Simulation summary

[LDA] Cs2RbTaSe8 (space group I-42m): conduction-band effective mass = 0.62 mₑ
[PBE+D3(BJ)] SSe5Sn2Zr (space group P3m1, No. 156): conduction-band effective mass = 0.45 mₑ
[SCAN] InGaAl2O6 (space group R3): conduction-band effective mass = 0.33 mₑ
[LDA] BiGa2SbTe6, 2D form, +1.5% biaxial strain in its plane: conduction-band effective mass = 0.20 mₑ